First-principles data

Task: estimate the WC result for a neutral K vacancy in KLuS2 in R-3m (28-atom cell, from the pure elements) (remark: doubtful: it includes the strain energy of another functional's geometry).
Answer: energy of formation 3.41 eV